DFT results

vdW-DF3-opt2 predicts that TiNbGaAl (Pmmm) (+1% biaxial strain in the (100) plane) has a D(E) averaged from about 0.2 eV below to about 0.2 eV above E_F of 0.534 states/eV per atom, an average electron speed at the Fermi level of 4.953 10⁵ m/s, a strain energy of 0.930 meV atom⁻¹ and an average in-plane stress (tensile positive) of 1.110 GPa.
PBE0 predicts that Al2PSb (Pmc21) (+0.5% biaxial strain in the (001) plane) has a calculated smallest valence-to-conduction band gap at the same k-point of 2.100 eV.
LDA+U predicts that Ni₃PtO₆ (R3) (+2% isotropic strain within the (0001) plane) has a largest local spin magnetic moment μ_spin of 1.639 μ_B.
WC gives SiGe (Pmma) a calculated smallest valence-to-conduction band gap at the same k-point of 0.489 eV.
AM05 predicts that Ru₃NbTaLa (I4/mmm) (remark: doubtful: it includes the strain energy of another functional's geometry) has a formation energy per atom of -0.22 eV/atom.
PBEsol gives Sc₂SiTe (R3̄m) a mean atomic volume of 22.2 Å³/atom.
r2SCAN gives TaNi5 (P-62m) a formation energy per atom of -0.17 eV/atom.
PET-OMat-S+D3(BJ) (machine-learned potential) predicts that trirutile Bi₂MgO₆ has a mean atomic volume of 13.1 Å³/atom.
PBEsol gives Ni8Sn (I4/mmm) a mean atomic volume of 11.3 Å³/atom.
DSH+SOC gives Cu₂BaO₂ (I4₁/amd) (strained +4.5% in shear between [001] and [100]) a calculated band gap E_g of 3.38 eV.
PBEsol predicts that BaSiP₂O₈ (C2/m) (under 3 GPa) has a mean atomic volume of 12.0 Å³/atom.
OFR2 gives cubic perovskite MoBaO₃ (Pm3̄m) (-0.5% [001] uniaxial strain) a mean atomic volume of 13.0 Å³/atom.
PBEsol+DMFT gives AgCoBa₂C (P4/mmm) (under 3 GPa) a max. long-lived d moment (PM state) of 0.553 μ_B, a largest instantaneous d-shell magnetic moment of 1.459 μ_B and a QP mass enhancement of 1.540.
r2SCAN gives SnCuMg₂ (P4/mmm) (using the Mg₂AuSn cell parameters) a c-axis resistivity scaling figure of merit (ρ_0λ) of 9.806 10⁻¹⁶ Ω m².
HSE06 predicts that KRb₂CsF₄ (Imm2) (remark: doubtful) has an orientationally averaged effective hole mass (harmonic average) of 3.740 m_0.
SevenNet-l3i5 (machine-learned potential) predicts that Cd₃Mg₂Se₂Te₃ (Imm2) (under 4 GPa) has a mean atomic volume of 30.0 Å³/atom.